Relaxed structures from a DFT study of an ordered monolayer of the phosphonic acid C4H11O3P (R-PO(OH)2 → RPO3H* + H*, R = butyl, H* on a surface anion) on bare rutile SnO2(110)

They can include metastable forms, forms that only their symmetry keeps from distorting, and reference structures, such as a clean host or a free molecule. Many lattices were held, and may come from another functional. Learned potentials proposed many of the starting structures, and made any amorphous part.

A slab (8 C, 22 H, 38 O, 2 P and 16 Sn atoms), relaxed in rev-vdW-DF2 with the first 24 atoms held:
86
Lattice="5.2423 3.6658 0 -3.8451 5.4987 0 0 0 42" pbc="T T F"
O 0.697 4.582 1
O 3.318 6.415 1
Sn -0.614 3.666 2.164
Sn 2.007 5.498 2.164
O 0.594 1.937 2.285
O 3.216 3.77 2.285
O -1.823 5.394 2.286
O 0.799 7.226 2.286
Sn 2.619 1.833 2.57
Sn 5.24 3.666 2.57
O 0.697 4.582 3.616
O 3.318 6.415 3.616
O 2.619 1.833 4.556
O 5.24 3.666 4.556
Sn 0.696 4.582 5.634
Sn 3.317 6.415 5.634
O 0.139 2.589 5.745
O 2.76 4.421 5.745
O -1.367 4.743 5.744
O 1.254 6.576 5.744
Sn 1.308 0.917 5.898
Sn 3.93 2.749 5.898
O 2.619 1.833 7.166
O 5.24 3.666 7.166
O 0.693 4.599 7.775
O 3.302 6.425 7.774
Sn -0.618 3.67 9.089
Sn 2.004 5.504 9.119
Sn 2.611 1.842 9.239
O 0.557 1.984 9.156
O 3.185 3.822 9.175
O -1.795 5.354 9.205
O 0.827 7.189 9.213
Sn -0.006 0.008 9.255
O -1.899 2.744 10.453
O 0.697 4.549 10.453
O -0.022 0.056 11.321
O 2.564 1.885 11.281
O 1.231 6.593 12.397
O 2.75 4.449 12.547
Sn 0.687 4.608 12.538
Sn 3.288 6.447 12.536
Sn 1.311 0.948 12.63
Sn 3.902 2.756 12.622
O -1.363 4.75 12.585
O 0.103 2.629 12.732
O -1.219 7.33 13.917
O 1.43 9.113 13.922
O 2.96 6.415 14.616
O 0.848 4.848 14.652
H 0.055 0.043 14.939
H -1.311 7.155 15.124
P 2.071 5.445 15.426
H 0.415 3.438 15.724
O 2.863 4.196 15.916
H 3.853 4.253 16.229
O -1.493 6.929 16.274
O 0.033 0.4 16.474
O 0.239 2.942 16.57
H 0.93 7.203 16.578
P 0.955 1.559 16.884
C 1.445 6.282 16.886
H 0.677 5.605 17.302
H -1.992 3.648 17.496
C 2.537 6.584 17.917
H 3.117 5.666 18.128
C 1.128 1.572 18.669
H 2.873 2.859 18.665
H -2.232 6.113 18.918
H 1.388 8.036 19.026
H 0.114 1.54 19.106
H 1.37 3.681 19.111
C 1.937 2.741 19.24
C 1.967 7.118 19.231
H 1.246 6.387 19.646
H -1.417 4.422 19.854
C -2.178 3.733 20.26
H -1.652 2.806 20.54
C 2.26 2.52 20.72
H 3.979 3.859 20.802
H -1.003 7.084 20.823
H -2.581 4.181 21.182
H 1.319 2.358 21.279
C 3.033 3.68 21.342
H 2.444 4.61 21.304
H 3.282 3.484 22.396

A slab (8 C, 22 H, 38 O, 2 P and 16 Sn atoms), relaxed in rev-vdW-DF2 with the first 24 atoms held:
86
Lattice="-6.4663 3.6658 0 -5.2423 -3.6658 0 0 0 42" pbc="T T F"
O -7.167 -0.917 1
O -4.546 0.916 1
Sn -5.856 0 2.164
Sn -3.235 1.833 2.164
O -4.648 -1.729 2.285
O -9.686 -0.105 2.286
O -2.027 0.104 2.285
O -7.065 1.728 2.286
Sn -2.623 -1.833 2.57
Sn -0.002 0 2.57
O -7.167 -0.917 3.616
O -4.546 0.916 3.616
O -2.624 -1.833 4.556
O -0.003 0 4.556
Sn -7.167 -0.917 5.634
Sn -4.546 0.916 5.634
O -5.103 -1.077 5.745
O -9.231 -0.756 5.744
O -2.482 0.756 5.745
O -6.61 1.077 5.744
Sn -3.934 -2.749 5.898
Sn -1.313 -0.916 5.898
O -2.623 -1.833 7.166
O -0.002 0 7.166
O -7.171 -0.918 7.779
O -4.543 0.923 7.779
Sn -8.476 -1.832 9.125
Sn -5.856 0.002 9.097
Sn -2.625 -1.831 9.246
O -4.679 -1.686 9.191
O -9.655 -0.149 9.193
Sn -0.002 0.001 9.241
O -2.057 0.15 9.19
O -7.036 1.688 9.203
O -7.154 -0.899 10.461
O -4.547 0.889 10.456
O -5.255 -3.653 11.299
O -2.644 -1.826 11.311
O -9.272 -0.744 12.429
O -2.457 0.775 12.463
Sn -4.526 0.927 12.543
Sn -3.967 -2.744 12.624
Sn -7.201 -0.876 12.552
Sn -1.32 -0.916 12.603
O -6.586 1.089 12.602
O -5.129 -1.053 12.681
O -9.049 1.75 13.932
O -6.486 3.623 13.976
O -7.523 -0.882 14.594
O -4.176 0.994 14.599
H -5.814 -3.284 14.722
H -2.958 -1.596 14.808
H -4.512 -0.47 15.439
P -2.952 1.631 15.412
O -1.907 0.556 15.74
O -4.311 -1.38 15.817
H -9.431 -0.389 16.565
C -9.064 -1.388 16.858
H -4.714 1.633 16.933
H -6.012 -3.018 16.967
P -4.593 -1.444 17.428
O -5.215 -2.896 17.578
H -2.408 -0.709 17.729
O -5.423 -0.289 17.847
H -8.934 1.204 17.916
C -2.974 -1.527 18.206
C -8.35 -1.376 18.214
H -7.618 -0.556 18.267
H -2.512 1.368 18.332
H -10.021 -0.44 19.237
H -4.762 1.473 19.33
C -9.351 -1.305 19.373
C -2.976 -1.342 19.73
H -1.108 -0.26 19.824
H -7.388 1.657 19.898
H -3.584 -0.459 19.992
H -3.46 -2.207 20.218
C -8.015 2.492 20.263
C -8.647 -1.224 20.727
H -8.001 -0.335 20.793
H -2.76 1.563 20.89
H -9.371 -1.182 21.557
C -7.955 2.561 21.787
H -6.92 2.695 22.14
H -2.085 -0.262 22.174
H -8.349 1.639 22.244

A slab (8 C, 22 H, 38 O, 2 P and 16 Sn atoms), relaxed in rev-vdW-DF2 with the first 24 atoms held:
86
Lattice="5.2423 3.6658 0 -3.8451 5.4987 0 0 0 42" pbc="T T F"
O 0.697 4.582 1
O 3.318 6.415 1
Sn -0.614 3.666 2.164
Sn 2.007 5.498 2.164
O 0.594 1.937 2.285
O 3.216 3.77 2.285
O -1.823 5.394 2.286
O 0.799 7.226 2.286
Sn 2.619 1.833 2.57
Sn 5.24 3.666 2.57
O 0.697 4.582 3.616
O 3.318 6.415 3.616
O 2.619 1.833 4.556
O 5.24 3.666 4.556
Sn 0.696 4.582 5.634
Sn 3.317 6.415 5.634
O 0.139 2.589 5.745
O 2.76 4.421 5.745
O -1.367 4.743 5.744
O 1.254 6.576 5.744
Sn 1.308 0.917 5.898
Sn 3.93 2.749 5.898
O 2.619 1.833 7.166
O 5.24 3.666 7.166
O 0.694 4.598 7.775
O 3.303 6.425 7.774
Sn -0.617 3.669 9.089
Sn 2.005 5.503 9.119
Sn 2.612 1.841 9.239
O 0.558 1.983 9.157
O 3.185 3.821 9.174
O -1.794 5.353 9.206
O 0.827 7.188 9.213
Sn -0.005 0.007 9.255
O -1.898 2.743 10.452
O 0.698 4.548 10.453
O -0.02 0.053 11.321
O 2.566 1.882 11.281
O 1.233 6.59 12.398
O 2.752 4.446 12.545
Sn 0.689 4.604 12.538
Sn 3.29 6.443 12.535
Sn 1.313 0.945 12.63
Sn 3.904 2.753 12.622
O -1.362 4.746 12.585
O 0.104 2.626 12.733
O -1.217 7.327 13.916
O 1.431 9.111 13.922
O 2.96 6.41 14.618
O 0.853 4.84 14.654
H -3.787 5.535 14.94
H -1.305 7.147 15.12
P 2.077 5.436 15.428
H 0.428 3.431 15.72
O 2.872 4.185 15.911
H 3.862 4.243 16.227
O -1.486 6.915 16.27
O 0.04 0.389 16.474
O 0.247 2.93 16.563
H 0.935 7.188 16.591
P 0.964 1.548 16.881
C 1.453 6.267 16.894
H 0.688 5.587 17.31
H -1.978 3.627 17.494
C 2.55 6.568 17.92
H 3.127 5.648 18.131
C 1.136 1.567 18.666
H 2.875 2.862 18.661
H -2.216 6.111 18.919
H 1.408 8.027 19.027
H 0.123 1.529 19.104
H 1.366 3.679 19.094
C 1.937 2.743 19.233
C 1.989 7.111 19.235
H 1.272 6.382 19.66
H -1.389 4.417 19.832
C -2.148 3.735 20.252
H -1.621 2.81 20.538
C 2.255 2.535 20.716
H 3.957 3.894 20.8
H -0.998 7.107 20.829
H -2.542 4.195 21.172
H 1.312 2.366 21.27
C 3.009 3.709 21.334
H 2.41 4.632 21.283
H 3.252 3.525 22.392

A slab (8 C, 22 H, 54 O, 2 P and 24 Sn atoms), relaxed in rev-vdW-DF2 with the first 36 atoms held:
110
Lattice="-9.0874 1.8329 0 1.2239 -7.3316 0 0 0 42" pbc="T T F"
O -0.701 -4.583 1
O -7.167 -0.917 1
O -4.546 0.916 1
Sn -2.011 -5.499 2.164
Sn 0.61 -3.666 2.164
Sn -5.856 0 2.164
O -5.841 -5.604 2.286
O -3.22 -3.771 2.286
O -7.269 -3.562 2.285
O -0.599 -1.938 2.286
O -4.648 -1.729 2.285
O -2.027 0.104 2.285
Sn -5.245 -3.666 2.57
Sn -2.623 -1.833 2.57
Sn -0.002 0 2.57
O -0.701 -4.583 3.616
O -7.167 -0.917 3.616
O -4.546 0.916 3.616
O -5.245 -3.666 4.556
O -2.624 -1.833 4.556
O -0.003 0 4.556
Sn -0.701 -4.582 5.634
Sn -7.167 -0.917 5.634
Sn -4.546 0.916 5.634
O -1.258 -6.576 5.745
O -2.765 -4.422 5.744
O -7.725 -2.91 5.745
O -0.144 -2.589 5.744
O -5.103 -1.077 5.745
O -6.61 1.077 5.744
Sn -6.555 -4.582 5.898
Sn -3.934 -2.749 5.898
Sn -1.313 -0.916 5.898
O -5.245 -3.666 7.166
O -2.623 -1.833 7.166
O -0.002 0 7.166
O -0.688 -4.594 7.776
O -7.163 -0.923 7.774
O -4.55 0.915 7.772
Sn -2.009 -5.502 9.093
Sn 0.613 -3.67 9.107
Sn -5.856 -0.001 9.108
O -5.811 -5.646 9.202
O -3.184 -3.819 9.166
Sn -5.236 -3.664 9.244
O -7.296 -3.524 9.223
O -0.565 -1.988 9.171
O -4.675 -1.683 9.188
Sn -0.005 -0.009 9.245
O -2.058 0.145 9.187
Sn -2.62 -1.838 9.252
O -3.309 -6.406 10.447
O -7.178 -0.909 10.446
O -0.718 -4.575 10.461
O -5.18 -3.675 11.303
O -2.583 -1.89 11.3
O -0.044 -0.023 11.306
Sn -6.553 -4.581 12.538
Sn -0.68 -4.604 12.542
O -7.709 -2.904 12.494
O -5.09 -1.109 12.456
Sn -7.146 -0.929 12.536
Sn -4.533 0.873 12.526
O -6.597 1.073 12.47
O -1.257 -6.591 12.592
O -0.111 -2.616 12.628
O -2.746 -4.476 12.709
Sn -3.893 -2.76 12.67
Sn -1.322 -0.957 12.674
O -7.846 -5.448 13.941
O -5.318 -3.639 13.951
O -2.627 -1.835 13.974
O -0.462 -4.701 14.6
O -6.94 -0.76 14.615
O -4.792 0.71 14.636
H -5.216 -4.301 14.712
H -8.484 1.555 14.7
H -2.095 -2.413 15.067
P -6.173 0.379 15.358
O -5.786 -5.684 15.51
H -2.639 -5.81 15.636
P -1.053 -4.278 15.946
O -1.608 -2.832 15.965
O -2.164 -5.306 16.383
H -8.026 -4.347 16.372
H -5.611 -2.339 16.436
H -4.045 -1.522 16.527
H -8.123 -1.775 16.851
C -5.03 -1.603 17.021
C -5.741 -0.248 16.99
C 0.227 -4.352 17.195
C 0.884 -5.732 17.364
H -0.198 -1.196 17.488
H -6.695 -0.287 17.547
H -5.135 0.538 17.474
H -7.202 -3.746 17.802
H -2.103 0.413 17.809
H -4.774 -4.223 17.931
H -0.201 -3.98 18.143
H -3.185 -3.457 18.104
C 0.109 -6.709 18.252
C -4.202 -3.487 18.521
C -4.854 -2.107 18.456
C -0.349 -0.685 18.452
H -5.845 -2.134 18.949
H -8.446 1.335 18.901
H -4.251 -1.377 19.027
H -0.899 -1.374 19.113
H -0.082 -6.231 19.231
H -4.139 -3.855 19.557

A slab (8 C, 22 H, 54 O, 2 P and 24 Sn atoms), relaxed in rev-vdW-DF2 with the first 36 atoms held:
110
Lattice="7.8635 5.4987 0 -3.8451 5.4987 0 0 0 42" pbc="T T F"
O 0.697 4.582 1
O 3.318 6.415 1
O 5.939 8.248 1
Sn -0.614 3.666 2.164
Sn 2.007 5.498 2.164
Sn 4.628 7.331 2.164
O 0.594 1.937 2.285
O 3.216 3.77 2.285
O -1.823 5.394 2.286
O 5.837 5.603 2.285
O 0.799 7.226 2.286
O 3.42 9.059 2.286
Sn 2.619 1.833 2.57
Sn 5.24 3.666 2.57
Sn 7.861 5.499 2.57
O 0.697 4.582 3.616
O 3.318 6.415 3.616
O 5.939 8.248 3.616
O 2.619 1.833 4.556
O 5.24 3.666 4.556
O 7.861 5.499 4.556
Sn 0.696 4.582 5.634
Sn 3.317 6.415 5.634
Sn 5.939 8.248 5.634
O 0.139 2.589 5.745
O 2.76 4.421 5.745
O -1.367 4.743 5.744
O 5.381 6.254 5.745
O 1.254 6.576 5.744
O 3.875 8.409 5.744
Sn 1.308 0.917 5.898
Sn 3.929 2.749 5.898
Sn 6.551 4.582 5.898
O 2.619 1.833 7.166
O 5.24 3.666 7.166
O 7.861 5.499 7.166
O 0.703 4.58 7.776
O 3.323 6.412 7.774
O 5.938 8.24 7.773
Sn -0.608 3.665 9.092
Sn 2.008 5.494 9.108
Sn 4.629 7.327 9.108
O 0.567 1.981 9.186
O 3.182 3.81 9.181
O -1.785 5.347 9.172
Sn -3.836 5.499 9.246
O 5.814 5.643 9.219
O 0.829 7.175 9.175
O 3.452 9.017 9.209
Sn 1.391 9.156 9.244
Sn -1.223 7.328 9.255
O -1.913 2.77 10.44
O 3.31 6.41 10.444
O 0.69 4.575 10.47
O -3.784 5.513 11.311
O -1.219 7.308 11.309
O 1.361 9.122 11.297
O 5.396 6.252 12.41
Sn 6.545 4.58 12.525
Sn 3.34 6.389 12.533
Sn 5.937 8.231 12.512
O 3.873 8.401 12.471
O 0.125 2.575 12.643
O 2.784 4.412 12.55
Sn 0.724 4.559 12.557
O 1.292 6.552 12.594
O -1.347 4.702 12.687
Sn -2.5 6.414 12.686
Sn 0.079 8.207 12.68
O 5.245 3.74 13.941
O 7.781 5.507 13.956
O -1.206 7.306 13.984
O 0.932 4.606 14.615
O 3.597 6.505 14.614
O 5.658 8.087 14.616
H 2.01 8.906 14.694
H 4.051 10.353 14.712
H -0.881 6.614 15.098
P 4.303 7.683 15.349
O 3.395 8.903 15.505
H -1.148 3.126 15.658
P 0.25 4.794 15.969
O -0.691 6.027 16.013
H 3.177 3.955 16.327
H 6.724 6.346 16.266
O -0.539 3.499 16.387
H 5.579 5.11 16.779
C 5.967 6.111 17.032
C 4.841 7.148 16.983
H 2.056 2.85 17.136
H 1.951 5.944 17.121
C 2.545 3.836 17.226
C 1.491 4.95 17.247
H 3.944 6.814 17.531
H 5.169 8.083 17.471
H 1.312 8.404 17.607
H -3.121 5.372 17.713
H 0.945 4.962 18.208
H 3.643 9.592 18.278
C 6.649 6.096 18.404
H 0.196 7.287 18.425
C 3.407 3.862 18.49
C 0.649 8.288 18.481
C 3.979 10.622 18.471
H -0.863 1.622 18.626
H 3.865 4.86 18.606
H 5.908 5.846 19.186
H 2.755 3.722 19.372
H 1.273 8.335 19.388
H -3.4 5.146 19.46

A slab (8 C, 22 H, 54 O, 2 P and 24 Sn atoms), relaxed in rev-vdW-DF2 with the first 36 atoms held:
110
Lattice="-9.0874 1.8329 0 1.2239 -7.3316 0 0 0 42" pbc="T T F"
O -0.701 -4.583 1
O -7.167 -0.917 1
O -4.546 0.916 1
Sn -2.011 -5.499 2.164
Sn 0.61 -3.666 2.164
Sn -5.856 0 2.164
O -5.841 -5.604 2.286
O -3.22 -3.771 2.286
O -7.269 -3.562 2.285
O -0.599 -1.938 2.286
O -4.648 -1.729 2.285
O -2.027 0.104 2.285
Sn -5.245 -3.666 2.57
Sn -2.623 -1.833 2.57
Sn -0.002 0 2.57
O -0.701 -4.583 3.616
O -7.167 -0.917 3.616
O -4.546 0.916 3.616
O -5.245 -3.666 4.556
O -2.624 -1.833 4.556
O -0.003 0 4.556
Sn -0.701 -4.582 5.634
Sn -7.167 -0.917 5.634
Sn -4.546 0.916 5.634
O -1.258 -6.576 5.745
O -2.765 -4.422 5.744
O -7.725 -2.91 5.745
O -0.144 -2.589 5.744
O -5.103 -1.077 5.745
O -6.61 1.077 5.744
Sn -6.555 -4.582 5.898
Sn -3.934 -2.749 5.898
Sn -1.313 -0.916 5.898
O -5.245 -3.666 7.166
O -2.623 -1.833 7.166
O -0.002 0 7.166
O -0.688 -4.595 7.775
O -7.162 -0.922 7.773
O -4.55 0.913 7.772
Sn -2.009 -5.504 9.092
Sn -8.474 -1.837 9.104
Sn -5.855 -0.002 9.109
O -5.81 -5.646 9.203
O -3.185 -3.82 9.165
Sn -5.235 -3.665 9.249
O -7.296 -3.524 9.224
O -0.564 -1.988 9.17
O -4.675 -1.683 9.189
Sn -0.004 -0.009 9.245
O -2.058 0.144 9.19
Sn -2.619 -1.84 9.252
O -3.311 -6.405 10.448
O -7.178 -0.911 10.446
O -0.717 -4.574 10.456
O -5.179 -3.672 11.31
O -2.581 -1.896 11.301
O -0.039 -0.023 11.305
Sn -6.549 -4.583 12.543
Sn -0.683 -4.604 12.533
O -7.71 -2.908 12.502
O -5.086 -1.111 12.455
Sn -7.144 -0.934 12.535
Sn -4.532 0.87 12.529
O -6.597 1.068 12.479
O -1.257 -6.59 12.578
O -0.109 -2.617 12.631
O -2.749 -4.478 12.701
Sn -3.886 -2.758 12.684
Sn -1.32 -0.955 12.666
O -7.85 -5.444 13.942
O -5.313 -3.643 13.959
O -2.616 -1.822 13.98
O -0.506 -4.723 14.594
O -6.924 -0.791 14.613
O -4.792 0.703 14.646
H -5.201 -4.299 14.72
H -8.493 1.549 14.701
H -1.948 -2.28 15.102
P -6.176 0.356 15.36
O -5.797 -5.712 15.516
H -2.797 -5.582 15.541
P -1.096 -4.174 15.893
O -1.315 -2.637 15.917
O -2.483 -4.86 16.19
H 0.32 -6.6 16.419
H -5.407 -2.347 16.521
H -3.931 -1.373 16.592
H -8.068 -2.339 16.908
C -5.749 -0.256 16.998
C -4.909 -1.533 17.08
C 0.044 -4.597 17.208
C 0.143 -6.119 17.398
H -6.717 -0.389 17.515
H -5.243 0.585 17.507
H 0.151 -1.245 17.667
H -0.826 -6.502 17.768
H -6.856 -4.376 17.933
H -4.283 -4.051 18.136
H -0.279 -4.09 18.133
H -2.841 -3.036 18.316
C -7.826 -4.688 18.361
C -4.711 -1.951 18.541
C 0.053 -0.695 18.616
C -3.858 -3.207 18.702
H -5.703 -2.11 19.004
H -4.249 -1.112 19.096
H -0.885 -1.026 19.094
H -7.946 -4.142 19.316
H -8.2 0.85 19.275
H -3.78 -3.504 19.759

A slab (4 C, 11 H, 35 O, 1 P and 16 Sn atoms), relaxed in rev-vdW-DF2 with the first 24 atoms held:
67
Lattice="5.2423 3.6658 0 -3.8451 5.4987 0 0 0 42" pbc="T T F"
O 0.697 4.582 1
O 3.318 6.415 1
Sn -0.614 3.666 2.164
Sn 2.007 5.498 2.164
O 0.594 1.937 2.285
O 3.216 3.77 2.285
O -1.823 5.394 2.286
O 0.799 7.226 2.286
Sn 2.619 1.833 2.57
Sn 5.24 3.666 2.57
O 0.697 4.582 3.616
O 3.318 6.415 3.616
O 2.619 1.833 4.556
O 5.24 3.666 4.556
Sn 0.696 4.582 5.634
Sn 3.317 6.415 5.634
O 0.139 2.589 5.745
O 2.76 4.421 5.745
O -1.367 4.743 5.744
O 1.254 6.576 5.744
Sn 1.308 0.917 5.898
Sn 3.93 2.749 5.898
O 2.619 1.833 7.166
O 5.24 3.666 7.166
O -1.913 2.758 7.781
O 0.684 4.577 7.781
Sn -0.614 3.665 9.139
Sn 2.009 5.5 9.088
O 0.569 1.979 9.219
Sn 5.233 3.664 9.241
O 3.183 3.815 9.162
O -1.795 5.352 9.221
O 0.832 7.183 9.166
Sn -1.218 7.334 9.242
O 0.72 4.604 10.459
O 3.298 6.393 10.466
O 5.186 3.641 11.299
O -1.174 7.359 11.304
O 0.154 2.587 12.405
O -1.376 4.743 12.436
Sn 1.302 0.919 12.521
Sn 0.7 4.573 12.544
Sn -1.898 2.732 12.568
O 2.763 4.413 12.683
O 1.282 6.557 12.676
Sn 0.1 8.23 12.693
O 0.021 0.069 13.956
O 2.543 1.829 13.955
O -1.617 2.88 14.624
O 0.445 4.464 14.59
H -3.195 5.24 14.706
H -1.205 6.64 14.7
P -0.875 4.065 15.337
O -1.804 5.28 15.487
H 2.277 4 16.016
H 0.938 1.897 16.293
H -0.271 7.364 16.599
C -0.381 3.49 16.979
C 2.199 3.521 17.005
C 0.92 2.675 17.073
H 4.368 3.337 17.205
C 3.465 2.713 17.296
H -1.245 2.909 17.347
H -0.319 4.399 17.604
H 2.117 4.345 17.741
H 0.905 2.132 18.036
H -0.399 7.789 18.315

A slab (4 C, 11 H, 35 O, 1 P and 16 Sn atoms), relaxed in rev-vdW-DF2 with the first 24 atoms held:
67
Lattice="-6.4663 3.6658 0 -5.2423 -3.6658 0 0 0 42" pbc="T T F"
O -7.167 -0.917 1
O -4.546 0.916 1
Sn -5.856 0 2.164
Sn -3.235 1.833 2.164
O -4.648 -1.729 2.285
O -9.686 -0.105 2.286
O -2.027 0.104 2.285
O -7.065 1.728 2.286
Sn -2.623 -1.833 2.57
Sn -0.002 0 2.57
O -7.167 -0.917 3.616
O -4.546 0.916 3.616
O -2.624 -1.833 4.556
O -0.003 0 4.556
Sn -7.167 -0.917 5.634
Sn -4.546 0.916 5.634
O -5.103 -1.077 5.745
O -9.231 -0.756 5.744
O -2.482 0.756 5.745
O -6.61 1.077 5.744
Sn -3.934 -2.749 5.898
Sn -1.313 -0.916 5.898
O -2.623 -1.833 7.166
O -0.002 0 7.166
O -7.161 -0.918 7.781
O -4.546 0.91 7.781
Sn -5.853 -0.005 9.126
Sn -3.234 1.832 9.104
O -4.675 -1.689 9.206
O -9.656 -0.147 9.201
O -2.056 0.146 9.195
O -7.031 1.679 9.172
Sn -9.083 1.831 9.243
Sn -6.469 3.659 9.243
O -7.181 -0.921 10.464
O -4.537 0.928 10.464
O -9.055 1.828 11.301
O -6.477 3.63 11.301
O -5.091 -1.096 12.427
O -6.622 1.095 12.506
Sn -7.154 -0.912 12.559
O -9.21 -0.785 12.617
O -2.487 0.763 12.639
Sn -10.384 0.891 12.553
Sn -4.555 0.906 12.559
Sn -1.321 -0.907 12.663
O -11.649 -0.014 13.957
O -9.1 1.769 13.958
O -6.888 -0.803 14.61
O -4.743 0.695 14.61
H -5.269 -3.012 14.726
H -3.236 -1.588 14.725
P -5.55 -0.434 15.344
O -4.677 -1.684 15.543
H -7.736 1.34 16.091
H -6.257 2.307 16.217
C -6.874 1.559 16.745
C -6.051 0.279 16.922
H -2.591 -0.435 17.176
H -1.099 0.529 17.32
H -6.624 -0.501 17.454
H -5.129 0.464 17.501
C -1.719 -0.233 17.821
C -7.38 2.154 18.059
H -8.005 1.408 18.585
H -6.523 2.368 18.724
H -2.089 0.197 18.764

A slab (4 C, 11 H, 35 O, 1 P and 16 Sn atoms), relaxed in rev-vdW-DF2 with the first 24 atoms held:
67
Lattice="5.2423 3.6658 0 -3.8451 5.4987 0 0 0 42" pbc="T T F"
O 0.697 4.582 1
O 3.318 6.415 1
Sn -0.614 3.666 2.164
Sn 2.007 5.498 2.164
O 0.594 1.937 2.285
O 3.216 3.77 2.285
O -1.823 5.394 2.286
O 0.799 7.226 2.286
Sn 2.619 1.833 2.57
Sn 5.24 3.666 2.57
O 0.697 4.582 3.616
O 3.318 6.415 3.616
O 2.619 1.833 4.556
O 5.24 3.666 4.556
Sn 0.696 4.582 5.634
Sn 3.317 6.415 5.634
O 0.139 2.589 5.745
O 2.76 4.421 5.745
O -1.367 4.743 5.744
O 1.254 6.576 5.744
Sn 1.308 0.917 5.898
Sn 3.93 2.749 5.898
O 2.619 1.833 7.166
O 5.24 3.666 7.166
O -1.914 2.758 7.78
O 0.685 4.574 7.78
Sn -0.614 3.665 9.139
Sn 2.007 5.498 9.089
Sn 2.625 1.838 9.242
O 0.565 1.977 9.218
Sn 5.235 3.66 9.242
O 3.185 3.816 9.163
O -1.793 5.353 9.219
O 0.83 7.181 9.164
O 0.721 4.598 10.463
O 3.292 6.401 10.461
O 2.665 1.866 11.298
O 1.352 9.127 11.301
O 0.141 2.578 12.401
O -1.367 4.748 12.442
Sn 1.306 0.923 12.522
Sn -1.911 2.739 12.552
Sn 0.705 4.557 12.559
O 2.767 4.415 12.669
O 1.269 6.547 12.677
Sn 0.098 8.228 12.69
O 0.021 0.072 13.955
O 2.545 1.839 13.952
O -1.69 2.919 14.605
O 0.471 4.372 14.614
H -3.202 5.252 14.702
H -1.214 6.63 14.697
P -0.891 4.06 15.324
O -1.745 5.332 15.459
H -0.406 1.348 16.483
H 1.17 2.139 16.62
C -0.523 3.45 16.976
C 0.164 2.089 17.07
H -1.501 3.424 17.489
H 0.074 4.237 17.47
H -3.457 4.992 18.117
H -1.884 5.79 18.293
C 0.263 1.628 18.527
C -2.912 5.765 18.683
H -0.754 1.597 18.96
H 0.819 2.385 19.111
H -2.874 5.453 19.738
